[r²SCAN+rVV10] a free-standing (001) film of 6 cation layers cut from tetragonal (P42/nmc) ZrO2, indexed on a 3.6 × 3.6 × 5.2 Å cell, at +1.5% biaxial strain, bare (remark: not checked against measurements): in-plane stress along the cell's 5.16 Å edge (of the equally strained bulk crystal, positive if tensile) = 8.38 GPa, in-plane stress perpendicular to the cell's 5.16 Å edge (of the equally strained bulk crystal, positive if tensile) = 8.38 GPa, in-plane shear stress magnitude along the cell's 5.16 Å edge (of the equally strained bulk crystal) = 0.02 GPa